Simulation summary

WV2Si6 (space group C222), neutral tungsten vacancy, 36-atom cell by r²SCAN => average DOS within approximately ±0.4 eV of the Fermi level 0.385 states/eV per atom
GaPt9Mg2 (space group P4/mmm) by WC => average DOS within approximately ±0.4 eV of the Fermi level 0.731 states/eV per atom
Cr4GeC2P (space group P-6m2), selenium incorporated on the phosphorus sublattice, 1 in 4 by HSE => average DOS within approximately ±0.4 eV of the Fermi level 0.225 states/eV per atom, spin polarization near the Fermi level -4.54 %, total magnetic moment per cell 41.67 μB, maximum local spin moment 2.659 μB
MoNb4Si3 (space group C2/c) by r²SCAN => average DOS within approximately ±0.4 eV of the Fermi level 0.554 states/eV per atom
Al2Nb2Ti3C3 (space group R-3m) by r²SCAN+D3(BJ) => average DOS within approximately ±0.4 eV of the Fermi level 0.331 states/eV per atom
GaTi2N (space group P6_3/mmc), lead incorporated on the titanium sublattice, 6.25% Pb by GGA-PBEsol => average DOS within approximately ±0.4 eV of the Fermi level 0.445 states/eV per atom
NiIrV6 (space group Pm-3), cobalt incorporated on the iridium sublattice, 1 in 4 by r²SCAN => average DOS within approximately ±0.4 eV of the Fermi level 1.004 states/eV per atom
ZrGa2-type Al2Ti, ruthenium incorporated on the aluminum sublattice (site 1 of 3), 12.5% Ru by optB88-vdW => average DOS within approximately ±0.4 eV of the Fermi level 0.724 states/eV per atom
IrNb (space group P4/mmm), rhenium incorporated on the iridium sublattice, 1 in 16 by r²SCAN-L => average DOS within approximately ±0.4 eV of the Fermi level 0.872 states/eV per atom
SnPdAg2 (space group P-6m2), indium incorporated on the palladium sublattice, 1 in 9 by LDA (remark: doubtful) => average DOS within approximately ±0.4 eV of the Fermi level 0.464 states/eV per atom
PdZrMoSe6 (space group Cm), neutral Se vacancy (site 1 of 6), 27-atom cell by r²SCAN+SOC => average DOS within approximately ±0.4 eV of the Fermi level 0.285 states/eV per atom
Ca5Ge3O (space group Fmmm) by LDA => average DOS within approximately ±0.4 eV of the Fermi level 0.553 states/eV per atom
Al4NPAs2 (space group Pmm2), sulfur incorporated on the nitrogen sublattice, 1 in 4 by OFR2 => average DOS within approximately ±0.4 eV of the Fermi level 0.091 states/eV per atom
ZnTi4N3 (space group P6_3/mmc), carbon incorporated on the nitrogen sublattice (site 2 of 2), 5.56% C by GGA-PBEsol => average DOS within approximately ±0.4 eV of the Fermi level 0.474 states/eV per atom
InIr2Zr (space group I4/mmm), aluminum incorporated on the indium sublattice, 1 in 8 by GGA-PBEsol => average DOS within approximately ±0.4 eV of the Fermi level 0.261 states/eV per atom
InZr6C (space group R-3), nitrogen incorporated on the carbon sublattice, 1 in 4 by GGA-PBEsol => average DOS within approximately ±0.4 eV of the Fermi level 0.995 states/eV per atom
AgCu3 (space group P4/mmm), neutral Cu vacancy (next to 4 Ag and 8 Cu), 32-atom cell by LDA => average DOS within approximately ±0.4 eV of the Fermi level 0.287 states/eV per atom
AgFeZr4 (space group P4/mcc) by r²SCAN => average DOS within approximately ±0.4 eV of the Fermi level 1.065 states/eV per atom
TaTiC2 (space group P4mm), niobium incorporated on the tantalum sublattice (site 1 of 3), 1 in 12 by r²SCAN => average DOS within approximately ±0.4 eV of the Fermi level 0.272 states/eV per atom
ZnRh3Ca2 (space group R-3m), neutral rhodium-on-zinc antisite defect, 24-atom cell by optB88-vdW => average DOS within approximately ±0.4 eV of the Fermi level 0.766 states/eV per atom
MoHfN (space group P3m1), neutral hafnium vacancy, 27-atom cell by TPSS => average DOS within approximately ±0.4 eV of the Fermi level 0.479 states/eV per atom
Cu4AgCa (space group F-43m), hafnium incorporated on the calcium sublattice, 1 in 4 by r²SCAN+SOC => average DOS within approximately ±0.4 eV of the Fermi level 0.449 states/eV per atom
Pd3TiSr2As4 (space group P-4m2), neutral strontium-on-titanium antisite defect, 40-atom cell by GGA-PBEsol => average DOS within approximately ±0.4 eV of the Fermi level 0.358 states/eV per atom
Pt3Hf5 (space group P6_3/mcm), neutral native hafnium interstitial, 32-atom cell by GGA-PBEsol => average DOS within approximately ±0.4 eV of the Fermi level 0.928 states/eV per atom
InAlTe3 (space group R3m) by r²SCAN+rVV10 (remark: doubtful: the result may have an error that comes from the set-up or the analysis) => average DOS within approximately ±0.4 eV of the Fermi level 0.289 states/eV per atom
ordered Sr2Al0.5Ga2.5 (space group Amm2) by BLYP => average DOS within approximately ±0.4 eV of the Fermi level 0.588 states/eV per atom
Nb4Hf3C2N5 (space group P1), selenium incorporated on the nitrogen sublattice (site 3 of 5), 1 in 10 by GGA-PBEsol => average DOS within approximately ±0.4 eV of the Fermi level 0.346 states/eV per atom
PtNiRh8Hf6 (space group I4/mmm) by AM05 => average DOS within approximately ±0.4 eV of the Fermi level 0.545 states/eV per atom
VNb2O6 (space group P4_2/mnm) by GGA-PBEsol (remark: not the ground state) => average DOS within approximately ±0.4 eV of the Fermi level 0.492 states/eV per atom, spin polarization near the Fermi level 32.51 %, maximum local spin moment 1.571 μB
Zr4RuPd (space group P4/mmm), neutral Ru vacancy, 24-atom cell by GAM => average DOS within approximately ±0.4 eV of the Fermi level 0.903 states/eV per atom
GaIn3N2As2 (space group Cmm2) by r²SCAN+SOC => average DOS within approximately ±0.4 eV of the Fermi level 0.125 states/eV per atom
ZnCo2RhSc4 (space group R-3m), iridium incorporated on the cobalt sublattice, 25% Ir by GGA-PBEsol => average DOS within approximately ±0.4 eV of the Fermi level 0.555 states/eV per atom, total magnetic moment per cell 0.000 μB, maximum local spin moment 0.000 μB